formula & case & functional & longest Si–neighbour distance in the first coordination sphere [Å] & average transverse strain [%] \\
\hline
CrB-type CaSi & uniaxial [100] strain of -2% & r2SCAN & 2.445 & 0.456 \\